| Crystal | Case | Method | Remark | Additional specific resistance due to the solute [fΩ m²] | Resistance–area product (RA) [fΩ m²] | R̄ [%] | Landauer conductance per unit area [×10¹⁵ S/m²] |
|---|---|---|---|---|---|---|---|
| Cl at the Σ7 (321)[-111] symmetric tilt grain boundary in fcc Cu | substituting for Cu, 1.05 solute atoms per nm² | PBEsol + Landauer transport | the same calculation in r2SCAN missed its lab check on pure metals' clean boundaries; may not be converged | 0.144 | 0.300 | 25.6 | 0.8528 |
| C segregated to the Σ3 (111)[1-10] symmetric tilt GB in body-centred cubic Mo | interstitial impurity, 5.82 impurity atoms per nm² | r2SCAN + Landauer transport | this method missed its lab check on pure metals' clean boundaries; may not be converged | 0.329 | 1.12 | 57.5 | 0.5150 |